DFT results

[r2SCAN] double perovskite Sr2AlTaO6 [Fm-3m, #225], In_Ta defect, 1 in every 4 substituted: maximum site-projected spin moment = 0.144 μB